Q: What does r2SCAN+rVV10 give for the reaction Ge-Se + HF → Ge-F + H-Se of one molecule with one Ge-Se bond in amorphous-phase GeSe (at one 2.55 Å bond picked for a low transition state, with the attacked Ge bonded to 2 Se, and the leaving Se to 2 Ge at an angle of 107° to the bond, at the transition state) (remark: a learned potential made the glass; the attacked bond doesn't fully break)?
A: The Bader charge on the attacked Ge atom is 0.88 e, the Bader charge on the leaving Se atom is -0.50 e, the atoms-in-molecules (AIM) net charge of the molecule's fluorine is -0.76 e and the q_Bader(transferred H) is 0.38 e.

Task: estimate the r2SCAN+rVV10 result for the reaction Ge-S + HCl → Ge-Cl + H-S of one molecule with one Ge-S bond in amorphous-phase GeS2 (at one 2.27 Å bond picked as typical, with the attacked Ge bonded to 4 S, and the leaving S to 2 Ge at an angle of 82° to the bond, before the molecule comes) (remark: a learned potential made the glass).
Answer: Bader charge on the attacked Ge atom 1.38 e and Bader charge on the leaving S atom -0.74 e